Computed values

Hf0.5Zr0.5O2 (polar orthorhombic Pca2₁) doped with Sc on 6.25% of the cation sublattice and charge-balanced by vacancies on 1.56% of O sites (clamped to the polar phase's (001) plane at -2% biaxial strain, in its own lowest orientation, one quasi-random Hf15Zr15Sc2O63 cell) was studied in r2SCAN+rVV10, where its effective coordination of Sc atoms equals 6.2, its mean Sc bond length equals 2.134 Å, its effective coordination of Hf atoms equals 6.7, its mean Hf bond length equals 2.127 Å, its effective coordination of Zr atoms equals 6.6 and its mean Zr bond length equals 2.139 Å.
Sc-doped antipolar orthorhombic Pbca ZrO2 with 6.25% Sc on the cation sites and 1.56% charge-compensating O vacancies on the O sites (clamped to the polar phase's (111) plane at -3% biaxial strain, in its own lowest orientation, one quasi-random Zr30Sc2O63 cell) was studied in r2SCAN+rVV10, where its effective coordination of Sc atoms equals 6.3, its mean Sc bond length equals 2.114 Å, its effective coordination of Zr atoms equals 6.7, its mean Zr bond length equals 2.124 Å, its effective coordination of O atoms equals 3.4 and its mean O bond length equals 2.122 Å.
polar orthorhombic (Pca21) HfO2 with Sc on 6.25% of the cation sites and compensating vacancies on 1.56% of the O sites (clamped to the polar phase's (001) plane at -3% biaxial strain, in its own lowest orientation, one quasi-random Hf30Sc2O63 cell) was studied in r2SCAN+rVV10, where its effective coordination of Sc atoms equals 6.2, its mean Sc bond length equals 2.126 Å, its effective coordination of Hf atoms equals 6.7, its mean Hf bond length equals 2.118 Å, its effective coordination of O atoms equals 3.4 and its mean O bond length equals 2.117 Å.